DFT results

1. amorphous HfO2 with 6.7 OH groups/nm², surface Hf atom (bonded to 6 O, and to O of the adsorbate; 3.2 Å below the adsorbate-free surface's top heavy atom) beside intact adsorbed SiMe3(OEt), coverage 0.84 per nm²: HSE06 ΔSCF on r2SCAN+rVV10 geometries (remark: its lab check passed, but had no case like this; one small patch, and a learned potential made the glass; less sure for a transition metal in a compound) Hf 4f7/2 binding energy shift relative to the substrate peak 0.35 eV